Calculated properties

Crystal & Case & Theory & Remark & Result \\
\hline
single chromium atom on the (110) face of rhodium & - & RPBE & the same calculation in r2SCAN+rVV10 missed its lab check on metal adatoms & adsorption energy relative to the free atom (negative = bound) -3.268 eV \\
amorphous Ga-Zn-O with Ga:Zn = 5:1 & Ga atom (bonded to 4 O; 3.51 Å from the defect) at an O vacancy with one H 2.2 Å away (charge -1; as H on metal; the missing O was bonded to 2 Ga and 1 Zn; the metals nearest to the vacant site are Ga at 1.4 Å, Ga at 1.6 Å, Zn at 2.4 Å, Ga at 2.7 Å and Zn at 3.1 Å) & LAK on r2SCAN geometries & such values missed their lab check; a learned potential made the glass; metals trap two of the electrons & C_Q(⁷¹Ga) 17.8 MHz \\
gaseous Ir(thd)(CO) & name: carbonyl(2,2,6,6-tetramethyl-3,5-heptanedionato)iridium & G0W0@ωB97X-D3(BJ)//ωB97X-D3(BJ) & not checked against measurements & binding energy of occupied level 1, counted from the highest, with levels of like energy grouped 7.4 eV; binding energy of occupied level 2, counted from the highest, with levels of like energy grouped 7.7 eV; binding energy of occupied level 3, counted from the highest, with levels of like energy grouped 8.2 eV; binding energy of occupied level 4, counted from the highest, with levels of like energy grouped 8.8 eV; binding energy of occupied level 5, counted from the highest, with levels of like energy grouped 9.3 eV; binding energy of occupied level 6, counted from the highest, with levels of like energy grouped 10.5 eV \\
beryllium- and zirconium-codoped wurtzite AlN, with 16.7% and 16.7% of cation sites occupied, respectively & unstressed, disorder represented by a single Al$_{32}$Be$_{8}$Zr$_{8}$N$_{48}$ quasirandom cell & HSE06 on r2SCAN+rVV10 geometries & this method missed its lab check & calculated band-gap energy (counting any defect levels) 3.36 eV \\
Si dangling bond backed by two O and one Si near the SiO$_{2}$/Si(110) interface & 1.4 Å into the amorphous SiO2 from interface 1, total charge 0, reaction: Si-H + NH3 → Si-NH2 + H2 & r2SCAN meta-GGA & one path at one site in one model; an end point may not be fully relaxed; the path dips below its start; not checked against measurements & ΔE$_{IS}$ relative to a lone neutral passivated DB and NH$_{3}$ gas 0.85 eV \\
the transition state of the gas-phase reaction Hf(CH3)2Cp2 + cyclo[OSiH2OSiH2OSiH2OSiH2] → Hf(OSiH2OSiH2OSiH2OSiH2(cyclo[CHCHCHCHCH]))(CH3)2Cp & singlet path; second reactant: a molecular model of a siloxane ring of four Si; surface modeled: silica & ωB97X-D3(BJ) & another of the model's groups binds in the highest saddle, which may lie too low & absolute frequency of the imaginary mode 52 cm⁻¹; r(Hf–Si) for the extra bond linking the two reactants 2.95 Å; Hf–Si Mayer BO (additional inter-reactant bond) 0.21; r(Hf–H) for the extra bond linking the two reactants 2.29 Å; Hf–H Mayer BO (additional inter-reactant bond) 0.15; r(C–Si) for the extra bond linking the two reactants 2.56 Å \\
gas-phase dissociative electron attachment e⁻ + As(NEt2)2(OH) → As(NEt2)(OH)⁻ + NEt2 & - & r2SCAN-D4//ωB97X-D3(BJ) & not checked against measurements & 0 K thermochemical threshold energy 1.45 eV \\
amorphous In2O3 & In atom (bonded to 6 O; 2.62 Å from the defect) at interstitial H (charge -1; as H on metal; nearest metals In at 1.7 Å, In at 2.2 Å, In at 2.6 Å, In at 2.8 Å and In at 2.9 Å) & r2SCAN meta-GGA & not checked against measurements; a learned potential made the glass; usually not the lowest form at this charge; without the cell's charged background, about 0.2 eV higher per unit of positive charge; with the core hole its sign may differ & initial-state In 1s core-level binding energy shift relative to the In average in the defect-free film 0.09 eV; initial-state indium 1s core-electron binding energy minus that of the same atom without the defect -0.10 eV \\